Calculated properties

According to r2SCAN, brownmillerite Ba2In2O5 (+1% biaxial strain in the (001) plane, other dimensions held) (remark: doubtful) has a hole eff. mass (directional harmonic avg.) of 0.739 m₀. At the PBEsol level, Li6PO5Cl in No. 216 (remark: doubtful) shows a hole eff. mass (directional harmonic avg.) of 2.902 m₀.